Computed values

HSE06 gives Fe on Ga's site next to Li on Ga's site in wurtzite GaN (space group P63mc) (in its lowest form at each charge) (remark: its two charges lie on unlike sites or axes; not checked against measurements) a transition level above the valence band top at a hydrostatic volume change of -1.5% (-1/-2) of 1.375 eV, a transition level above the valence band top at a hydrostatic volume change of +1.5% (-1/-2) of 1.352 eV, a transition level above the valence band top at -2% biaxial strain in the (001) plane (-1/-2) of 1.347 eV, a transition level above the valence band top at +2% biaxial strain in the (001) plane (-1/-2) of 1.257 eV, a transition level above the valence band top at -1% strain under uniaxial stress along [100] in the most favourable orientation (-1/-2) of 1.325 eV and a transition level above the valence band top at +1% strain under uniaxial stress along [100] in the most favourable orientation (-1/-2) of 1.335 eV.
PBEsol on HSE06 geometries gives Pt replacing Ga (Pt_Ga) in 3C-GaP (charge +1, spin 1, about Cs symmetry, nucleus: P with 1 Pt at 2.34 Å and 3 Ga at 2.38 to 2.39 Å, 2.34 Å from the atom with the most spin) (remark: the ground state is unsure) a net spin on the atom (in its Voronoi cell) of 0.242 electrons.
HSE06 predicts that Sn replacing Ge (Sn_Ge) in quartz-type GeO2 (remark: the carriers may be the host's own; a charge may not be stable; the host's gap may be too narrow) has a transition level above valence band (+2/0) of 0.38 eV and a transition level below conduction band (+2/0) of 5.21 eV.
RPBE//r²SCAN+rVV10 predicts that the etch step (*Ge)GeF3 + HCl(g) → *GeH + GeClF3(g) (HCl breaking the last Ge-Ge back bond; once the site has reacted with 2 F2) on dimerized Ge(100)-(2×1) with one terminal Ge-F bond per dimer atom (1.28 nm² cell) (remark: r2SCAN+rVV10 missed its lab check on barriers; a better way to the gas may need less; other bonds change too) has an overall barrier (largest rise from any state to a later one, desorption included) of 1.76 eV.
r2SCAN predicts that Mn at the Σ11 (113)[1-10] symmetric tilt grain boundary in bcc Mo (substituting for Mo, 3.04 solute atoms per nm²) (remark: the functionals differ on the solute's moment) has a magnetic moment of the Mn solute of 2.33 μB.
DD-RSH-CAM gives Gd replacing In (Gd_In) in bixbyite In2O3 (space group Ia-3) (on the 24d site with 6 O neighbours at a mean 2.19 Å) a distance from the Gd atom to its nearest neighbour, O (charge 0) of 2.24 Å and a displacement of the Gd atom from the lattice site (charge 0) of 0.02 Å.
HSE06 gives Be replacing Al (Be_Al) in alpha-Al2O3 (space group R-3c) (charge +1, spin 1, about C1 symmetry, nucleus: O with 4 Al at 1.88 to 2.02 Å, 2.45 Å from the atom with the most spin) a principal ¹⁷O hyperfine value (smallest in size) of 1.19 MHz, a principal ¹⁷O hyperfine value (middle in size) of 1.37 MHz, a principal ¹⁷O hyperfine value (largest in size) of -37.2 MHz and a core-polarization part of the isotropic ¹⁷O hyperfine coupling of 10.7 MHz.
LC-ωPBE-D3(BJ)/SMD//B3LYP-D4 predicts that the aqueous cleavage of the Zr-O bond of Zr(OH)3-OZr(OH)3 (a cluster model of ZrO2) by oxalic acid (3 further explicit waters, etchant at 1 mol/L, a path on which the metal first binds the new group) (remark: this method missed its lab check; includes the metal's uptake of water; the metal may hold too few waters; forms with a further bridge, which can be much lower, were left out) has a Gibbs energy of the reactant complex relative to the separated reactants (25 °C) of -87.5 kJ/mol, a Gibbs energy of the first intermediate relative to the separated reactants (with the bond whole and a new group other than water on the metal, 25 °C) of -121.9 kJ/mol, a Gibbs energy of the second transition state relative to the separated reactants (Zr-O forms, 25 °C) of -115.2 kJ/mol, a Gibbs energy of the second intermediate relative to the separated reactants (with the bond whole and a new group other than water on the metal, 25 °C) of -154.5 kJ/mol, a Gibbs energy of the third transition state relative to the separated reactants (Zr-O breaks, 25 °C) of -105.7 kJ/mol and a Gibbs energy of the product complex relative to the separated reactants (25 °C) of -147.9 kJ/mol.
rev-vdW-DF2 predicts that the band of the O-H stretch of hydrogen-bonded OH bonded to three La (one mode per cell) at the reacting site after the step O-H* + O-HfCl3* → (O)2HfCl2* + HCl (earlier: HfCl4 binds at O-H and loses Cl as HCl) on hexagonal La2O3(0001) hydroxylated to 10.0 OH groups per nm² (1.2 nm² cell) (remark: one of several forms of this termination; the product may have lower forms) has a mean length of the stretching bonds of 0.990 Å.
r²SCAN+rVV10 predicts that Ruddlesden-Popper Sr5Ti4O13 with 2 Pb for Sr in 2 formula units (lowest arrangement found, stress-free, space group P-1) (remark: not checked against measurements) has a mean bond length of Sr of 2.723 Å, a shortest bond of Sr of 2.530 Å, an effective coordination number of Sr of 10.8, a largest displacement of Sr from its ideal site of 0.07 Å, a mean bond length of Pb of 2.550 Å and a shortest bond of Pb of 2.363 Å.
r²SCAN+rVV10 gives the band of the antisymmetric Hf-O stretch of O bonded to three Hf (mixed with the skeletal bend at Hf bonded to six O; skeletal bend at Hf bonded to seven O; the higher in wavenumber of 2 such; one mode per cell) at the reacting site before the step O-H* + O-HfCl3* → (O)2HfCl2* + HCl (earlier: HfCl4 binds at O-H and loses Cl as HCl; one surface proton had also moved) on hydroxylated m-HfO2(001) (7.6 μ-OH per nm²) (1.1 nm² cell) a mean length of the stretching bonds of 2.096 Å, a Cartesian force constant between the bond's two atoms (along the bond) of 5.5 eV/Å² and a share of the named motion in the band of 27 %.
r2SCAN gives Be hopping between interstitial positions in Ta2AlC (space group P63/mmc) a magnetic moment of Be (in the lowest state) of 0 μB, a relaxation volume (in the lowest state) of 4.1 Å³, a shortest Be-Al distance (in the lowest state) of 2.19 Å and a shortest Be-Ta distance (in the lowest state) of 2.76 Å.
rev-vdW-DF2//r²SCAN+rVV10 predicts that the reaction O-AlMe2* + AcOH → O-AlMe(OAc)* + CH4 (co-reactant's ligand exchange; following O-H* + AlMe3 → O-AlMe2* + CH4; the grafted Al is bonded to one O and one OH of the surface) on OH-terminated α-cristobalite SiO2(101) with 4.9 OH nm⁻² as single silanols (1.63 nm² cell) (remark: not checked against measurements) has a reaction energy (from the separated reactants to the separated products) of -1.95 eV, a reaction energy (from the separated reactants to the separated products, at the best site found) of -2.01 eV, a reaction energy (from the separated reactants to the adsorbed products, before desorption) of -2.10 eV and a desorption energy of the gaseous product of 0.15 eV.
PBE0-D3(BJ)//ωB97X-D3(BJ) gives the product complex of the gas-phase abstraction Pt(CH3)3Cp + O → Pt(CH2)(CH3)2Cp + OH (triplet) (remark: not checked against measurements) an enthalpy at 298 K relative to the separated reactants of -49.1 kJ/mol.
PBEsol at r²SCAN's lattice gives C replacing B paired with S replacing N (C_B–S_N) in c-BN (charge +1, C3v symmetry) a mean distance from C to 3 N neighbours (for the defect's C) of 1.462 Å.
rev-vdW-DF2 predicts that the band of the antisymmetric deformation of CH3 bonded to N (the lower in wavenumber of 2 such; one mode per cell) at the reacting site before the step NMe2* + H* → HNMe2 (earlier: HNMe2 dissociates at a bond to H) on adsorbate-free Ir(111) (1.0 nm² cell) (remark: such values missed their lab check in r2SCAN+rVV10) has a harmonic wavenumber of 1344 cm-1.
HSE06 predicts that vanadium replacing Y in YAG (Y3Al5O12) (space group Ia-3d) (remark: this method missed its lab check) has a highest stable charge of 2 e and a lowest stable charge of -1 e.
one-shot HSE06 on r²SCAN+rVV10 orbitals and geometries predicts that a freestanding rutile-type GeO2 (P42/mnm) nanosheet with (110) faces and a thickness of 6 cation layers (2×1 cell, bare, doped with 2 La for Ge and 1 O vacancy per 36 Å² cell, dopants in the middle layers) (remark: not checked against measurements) has a solution energy (taking up hexagonal La2O3 and giving off rutile GeO2) of 0.286 eV per La.
detailed balance with unit sticking on optB88-vdW//rev-vdW-DF2 predicts that RuCl2(CO)3 adsorbed on the Al/Ru termination of RuAl(110) (remark: the same calculation in rev-vdW-DF2 missed its lab check on binding energies) has a log10 of the desorption rate constant in s⁻¹ (200 °C) of -30.0, a log10 of the desorption rate constant in s⁻¹ (300 °C) of -21.3 and a log10 of the desorption rate constant in s⁻¹ (400 °C) of -15.3.
HSE06 gives N replacing O paired with Si replacing Y (N_O–Si_Y) in cubic Y2O3 (charge -1, spin 1/2, on the Y site with 6 O at a mean 2.28 Å, about C1 symmetry, nucleus: O with 4 Y at 2.22 to 2.38 Å, 2.38 Å from the atom with the most spin) (remark: this charge is never the stable one) an isotropic ¹⁷O hyperfine coupling a of -17.6 MHz, an axial ¹⁷O hyperfine coupling b (A∥ = a + 2b) of -3.13 MHz, a quadrupole coupling eQVzz/h of ¹⁷O of -0.96 MHz, a field-gradient asymmetry η of 0.38, a net spin on the atom (in its Voronoi cell) of 0.061 electrons and a net s spin on the atom (in its PAW sphere) of 0.002 electrons.
HSE06 on r²SCAN geometries gives a Zn atom (bonded to 4 O; 3.05 Å from the defect) at an O vacancy holding one H (charge -1; as H on metal; the missing O was bonded to 2 In and 2 Zn; nearest metals In at 1.9 Å, Zn at 2.1 Å, Zn at 2.1 Å, In at 2.2 Å and Zn at 3.5 Å) in amorphous In-Zn-O with In:Zn = 1:2 (remark: such values missed their lab check; a learned potential made the glass; it may ionize in a larger cell; metals trap two of the electrons, and in HSE06 such forms are almost never as stable as charge +1) a quadrupole coupling C_Q of ⁶⁷Zn of 24.9 MHz.
rev-vdW-DF2 with spin-orbit coupling predicts that a stack of two MoSSe monolayers with opposing dipoles (S-Mo-Se/Se-Mo-S) in the AbA BcB arrangement (at +4% biaxial strain, sites lettered from the bottom, anions in capitals) (remark: not checked against measurements) has a valence band maximum relative to the vacuum above (at Γ) of -5.847 eV, a share of the valence band maximum on layer 1 from the bottom of 42 %, a share of the valence band maximum on layer 2 from the bottom of 58 %, a conduction band minimum relative to the vacuum above (at K) of -5.214 eV, a share of the conduction band minimum on layer 1 from the bottom of 100 % and a share of the conduction band minimum on layer 2 from the bottom of 0.00 %.
r²SCAN with semicore states predicts that a Zn atom (bonded to 4 O at 1.89 to 2.12 Å) in amorphous Ga-Zn-O with Ga:Zn = 2:1 (defect-free, quenched sample 6) (remark: such values missed their lab check; a learned potential made the glass; the sign means little, as η is near 1) has a quadrupole coupling C_Q of ⁶⁷Zn of 17.7 MHz.
HSE06 gives Os replacing Zr (Os_Zr) in monoclinic ZrO2 (charge +2, spin 1, about C1 symmetry, nucleus: O with 1 Os at 1.98 Å and 2 Zr at 2.13 Å, 1.98 Å from the atom with the most spin) an isotropic ¹⁷O hyperfine coupling a of -4.35 MHz, an axial ¹⁷O hyperfine coupling b (A∥ = a + 2b) of -3.85 MHz, a quadrupole coupling eQVzz/h of ¹⁷O of -5.73 MHz, a field-gradient asymmetry η of 0.30, a net spin on the atom (in its Voronoi cell) of 0.052 electrons and a net s spin on the atom (in its PAW sphere) of 0.001 electrons.
RPBE predicts that grain boundary diffusion of S along the Σ5 (310)[001] symmetric tilt grain boundary in fcc Au (remark: the same calculation in r2SCAN missed its lab check; may depend on the cell's width) has a migration barrier of the pair of substitutional S and a vacancy on Au sites (along [1-30]) of 0.58 eV.
PBEsol at r²SCAN's lattice gives Mg replacing Ga paired with Si replacing Ga (Mg_Ga–Si_Ga) in β-Ga2O3 (space group C2/m) (charge 0, at a 6-fold site of Ga and a 4-fold site of Ga, C1 symmetry, local vibrational mode: the highest of 4, mainly a stretch of O-Si) (remark: its lab check passed, but had no case like this) a harmonic wavenumber of 909 cm-1.
r²SCAN+rVV10 gives ZrCp(NMe2)3 adsorbed on bare GaAs(110) (coverage 0.74 per nm², intact) a net Bader charge on the adsorbate of 0.09 e and a vacuum level shift on adsorption of -1.10 eV.
HISS predicts that an As vacancy near the interface of Al2O3 on cation-terminated In0.5Ga0.5As(001) (2.0 Å into the In0.5Ga0.5As from interface 1, the upper cation-terminated (001) face of In0.5Ga0.5As against Al2O3) (remark: one site in one model; includes a wider rearrangement of the stack; the same calculation in HSE06 missed its lab check) has a transition level above valence band of In0.5Ga0.5As (+1/-1) of 0.83 eV.
LDA on r²SCAN+rVV10 geometries gives a shorted capacitor of polar (Pca21) Hf0.5Zr0.5O2 (111) between Rh(111) electrodes (6 cation planes thick, ordered alloy, fcc Rh strained to fit the film, abrupt single-domain model, polarization counted from cubic fluorite, with 1/2 O added for each outermost cation at its top interface, at the bottom electrode) (remark: the same calculation in r2SCAN+rVV10 missed its lab check; includes any change in the interface's bonding) a change in the electron barrier on polarization switching (pointing away from the electrode minus toward it) of -0.02 eV.
LAK on r²SCAN geometries predicts that the F-43m phase of SiGe with Be-for-Si substitution at 6.25% of the Si positions (doping level 1.5×10²¹ cm⁻³) (ordered alloy, periodic array of neutral dopants, at the undoped r2SCAN lattice, no spin-orbit coupling) (remark: not checked against measurements) has a number of free holes per dopant of 2.
r²SCAN with HSE06 band edges + a polaron self-interaction correction predicts that Bi replacing Si (Bi_Si) in Si2CN4 (space group Aea2) (remark: spin-orbit coupling matters here, and is left out; the host's gap may be too narrow; this method missed its lab check) has a transition level above valence band (0/-1) of 2.03 eV and a transition level below conduction band (0/-1) of 3.75 eV.
B3LYP-D4/C-PCM with 12 explicit outer waters gives [Ti(C4H5O6)(OH)2(H2O)2]+ in aqueous media (octahedral, singlet, ligand bound by 1 alcohol O and 1 alcohol OH, protonated at carboxyl O ×2 and coordinated alcohol O; ligand, in any protonation state: L-tartrate) a mean bond length from Ti to the ligand's alcohol O of 1.878 Å, a mean bond length from Ti to the ligand's alcohol OH of 2.256 Å, a mean bond length from Ti to hydroxide of 1.817 Å, a mean bond length from Ti to water of 2.122 Å, a number of hydrogen bonds donated to the outer waters of 7 and a number of hydrogen bonds accepted from the outer waters of 4.